Crystal, Symmetry, System, Method, Result, expt.
Bi4SSeTe4, C2/m, -, MACE-MPA-0+D3(BJ) (machine-learned potential), bulk elastic modulus 36 GPa, -
wurtzite aluminum arsenide, -, "(10-10) surface plane, thickness t = 13.9 Å", DFT-PBE, IP 5.32 eV, AlAs (F-43m): ionisation energy 6 eV
Hg2PBr, R3m, "(11-20) surface, 8.7 Å film", PW91, IP 5.51 eV, -
ordered NiGe0.5Si0.5, "P2_1/m, no. 11", "(010) surface plane, thickness t = 3.4 Å", DFT-PBE, mean nearest-neighbor separation 2.248 angstrom; distance between the top and bottom atomic planes of the slab 2.931 angstrom; separation of the closest pair of atoms 2.211 angstrom, -